Within r2SCAN+rVV10, Cmc21 SrBi2Ta2O9(100) on I4mm BaSrTi2O6(110) [perovskite (100)] is found to have a work of separation of 1.99 J/m², a shortest distance across of 1.93 Å and an interface dipole of 1.26 eV.
Within r2SCAN+rVV10, a P6_3/mmc BN(0001)/P-3m1 SnS2(0001) junction is found to have a work of separation of 0.30 J/m², a shortest distance across of 3.33 Å and an interface dipole of -0.17 eV.
a Pnnm CuSe2(001)/Cmcm InVO4(011) junction was studied in r2SCAN+rVV10 (remark: this method failed a lab check: work of separation), where its work of separation equals 0.55 J/m².
Within r2SCAN+rVV10, the interface between Ni(111) and Ti2N(111) (remark: this method failed its lab check) is found to have a work of separation of 3.70 J/m², a work of adhesion (at most twice the metal's surface energy) of 3.70 J/m² and a contact angle of 60 degrees.
Within r2SCAN+rVV10, a P4_2/ncm AuI(001)/P-42_1m BaSe3(100) junction is found to have a work of separation of 0.23 J/m², a shortest distance across of 3.46 Å and an interface dipole of -0.35 eV.
Within r2SCAN+rVV10, I-4 Zr3Te(110) on F-43m AlAs(110) (remark: this method failed a lab check: work of separation) is found to have a work of separation of 3.06 J/m².
the interface between RuAl(110) and W-terminated W2B(001) was studied in r2SCAN+rVV10, where its work of separation equals 5.35 J/m², its work of adhesion (at most twice the metal's surface energy) equals 5.35 J/m², its contact angle equals 11 degrees and its spacing equals 2.29 Å.
Within r2SCAN+rVV10, the interface between CoAl(110) and VSi-terminated V3Si(001) is found to have a work of separation of 4.32 J/m², a work of adhesion (at most twice the metal's surface energy) of 4.32 J/m², a contact angle of 52 degrees and a spacing of 2.02 Å.
Within r2SCAN+rVV10, a Fm-3m YSe(100)/R-3m LiPb(10-11) junction is found to have a work of separation of 1.02 J/m², a shortest distance across of 3.12 Å and a contact potential of -1.07 eV.
a R-3m KHoS2(10-11)/I-42d AgAlS2(110) junction was studied in r2SCAN+rVV10, where its work of separation equals 0.70 J/m², its shortest distance across equals 2.23 Å and its interface dipole equals -2.10 eV.
the interface between NiAl(110) and Ti-terminated Ti2GaC(0001) was studied in r2SCAN+rVV10, where its work of separation equals 4.19 J/m², its work of adhesion (at most twice the metal's surface energy) equals 4.00 J/m², its contact angle equals 0 degrees and its spacing equals 2.27 Å.
a P4_2/mmc PtS(101)/P-3m1 La2O3(0001) junction was studied in r2SCAN+rVV10, where its work of separation equals 1.25 J/m², its shortest distance across equals 2.01 Å and its interface dipole equals 1.32 eV.
Within r2SCAN+rVV10, the interface between TiAl(101) and YF3(010) (remark: this method failed a lab check: a work of adhesion's change between two substrates) is found to have a work of separation of 0.50 J/m², a work of adhesion (at most twice the metal's surface energy) of 0.50 J/m² and a contact angle of 139 degrees.
Fdd2 TiP2S6(110) on Fm-3m SrTe(100) was studied in r2SCAN+rVV10, where its work of separation equals 0.25 J/m², its shortest distance across equals 3.23 Å and its interface dipole equals 0.76 eV.
Pnma LaYO3(100) on I4/mmm Ba2ZnN2(001) was studied in r2SCAN+rVV10, where its work of separation equals 0.83 J/m², its shortest distance across equals 2.46 Å and its interface dipole equals 1.94 eV.
a Fm-3m CaSe(100)/P-4m2 Si3Ge(210) [diamond structure (310)] junction was studied in r2SCAN+rVV10, where its work of separation equals 0.64 J/m², its shortest distance across equals 2.43 Å and its interface dipole equals -1.30 eV.